Simulation summary

We ran r²SCAN on the (11-20) surface of NiAuAgIn2 (P3m1) (6.6 Å film) and found that its surface formation energy is 0.93 J m-2.
When the (100) surface of PuOF (P4/nmm, tetragonal) (7.8 Å thick layer) is calculated with r2SCAN+SOC, the CBM depth below vacuum is 1.90 eV.
We ran r²SCAN on SbAsN$_{2}$O$_{2}$ (P1, triclinic) and found that its bulk modulus B is 32 GPa.
We ran MS1 on a S-for-Te substitution (site 1 of 4) in Cd$_{7}$Se$_{3}$Te$_{4}$ (R3m, rhombohedral) (1/12 substitution) (remark: doubtful: it includes the strain energy of another functional's geometry) and found that its energy of substitution is -0.32 eV.
We ran rMS-RPBEl on a neutral vacancy on the Al sublattice (site 2 of 3) in Y$_{2}$NiAl$_{8}$ (P4/mmm, tetragonal) (33-atom host supercell) and found that its mean density of states in a window of roughly ±0.4 eV centred on E$_{F}$ is 0.323 states/eV per atom.
We ran r2SCAN+SOC on Pt$_{4}$Sn (Imma, orthorhombic) (remark: doubtful: it includes the strain energy of another functional's geometry) and found that its ΔH$_{f}$ is -0.19 eV/atom.
When HfNb$_{2}$MoC$_{4}$ (C2/m, monoclinic) is calculated with PET-MAD-S 1.6 (machine-learned potential), the ΔH$_{f}$ is -0.62 eV/atom.
When Cd substituting for Al (site 1 of 4) in Ti5Mo3Al4N4 (P3m1) (8.33% Cd) is calculated with GGA-PBEsol, the mean density of states in a window of roughly ±0.4 eV centred on E$_{F}$ is 0.563 states/eV per atom.
When the (101) surface of MgSc$_{5}$Ir$_{4}$ (P4/mmm, tetragonal) (12.3 Å thick layer) is calculated with HSE, the mean density of states in a window of roughly ±0.2 eV centred on E$_{F}$ is 0.367 states/eV per atom.
When the (11$\bar{2}$0) surface of TlCdCrCl$_{6}$ (P312, trigonal) (9.7 Å thick layer) is calculated with HSE12, the theoretical E$_{g}$ is 3.50 eV.
We ran GGA-PBEsol on LuTlPo$_{2}$ (R$\bar{3}$m, rhombohedral) and found that its ΔH$_{f}$ is -0.70 eV/atom.
We ran HSE on the (100) surface of BaAl$_{2}$Sn$_{2}$ (P4/nmm, tetragonal) (5.1 Å thick layer) (remark: doubtful: it includes the strain energy of another functional's geometry) and found that its surface formation energy is 0.53 J m-2.
We ran r²SCAN on Pb substituting for Al in low-cristobalite AlPO4 (C2221) (1 in 4) and found that its cell length a is 7.022 angstrom, its unit-cell edge length b is 7.373 angstrom, its c lattice constant is 7.351 angstrom, its mean dopant–neighbour distance over the 4 closest atoms is 2.211 angstrom and its relative change in volume per atom is 7.750 %.
When a Sc-for-Ti substitution (site 1 of 3) in Ti$_{3}$Ta$_{4}$NbC$_{4}$ (P3m1, trigonal) (16.7% Sc doping) is calculated with mBEEF, the mean density of states in a window of roughly ±0.4 eV centred on E$_{F}$ is 0.638 states/eV per atom.
We ran GGA-PBEsol on the (010) surface of Zr$_{2}$NiS$_{4}$ (Cm, monoclinic) (7.3 Å thick layer) and found that its CBM depth below vacuum is 4.22 eV.
We ran r2SCAN+rVV10 on Ti2Co4GaAl (P4/mmm) and found that its mean density of states in a window of roughly ±0.4 eV centred on E$_{F}$ is 0.374 states/eV per atom, its spin polarization near the Fermi level is 74.34 % and its maximum atom-resolved spin moment is 0.800 μ_B.
We ran SG4 on a Mg-for-Cu substitution in orthorhombic SrCuO$_{2}$ (1/8 substitution) and found that its mean density of states in a window of roughly ±0.4 eV centred on E$_{F}$ is 0.214 states/eV per atom.
We ran HSE on Bi substituting for Pd in L12 Pd3Sn (Pm-3m) (1 in 24) (remark: doubtful: it includes the strain energy of another functional's geometry) and found that its energy of substitution is 1.91 eV.
We ran TM on the (110) surface of Pb$_{2}$SeO$_{4}$F$_{2}$ (C2/c, monoclinic) (8.7 Å thick layer) and found that its IP is 6.03 eV.
We ran LDA on NiB$_{4}$ (R$\bar{3}$m, rhombohedral) and found that its mean density of states in a window of roughly ±0.2 eV centred on E$_{F}$ is 0.178 states/eV per atom.
When LuY$_{2}$Fe$_{6}$Co$_{3}$ (R$\bar{3}$m, rhombohedral) is calculated with N12, the mean density of states in a window of roughly ±0.4 eV centred on E$_{F}$ is 1.109 states/eV per atom, the spin polarization near the Fermi level is -49.36 % and the maximum atom-resolved spin moment is 2.217 μ_B.
We ran r2SCAN+rVV10 on the (001) surface of Zr$_{2}$CrN$_{3}$ (Immm, orthorhombic) (9.3 Å thick layer) and found that its vacuum work function is 3.42 eV.
When CrWOs$_{6}$ (P$\bar{3}$m1, trigonal) is calculated with MACE-MPA-0 (machine-learned potential), the shear modulus (VRH average) is 216.7 GPa, the Young's modulus (Voigt–Reuss–Hill average) is 547.7 GPa, the elastic stiffness c11 is 675.5 GPa, the elastic stiffness c12 is 203.6 GPa, the elastic stiffness c13 is 238.0 GPa and the elastic stiffness c33 is 775.2 GPa.
We ran r²SCAN on a vanadium-for-Nb substitution in FeNbGe$_{2}$ (P4/nmm, tetragonal) (1/8 substitution) and found that its energy of substitution is 0.72 eV.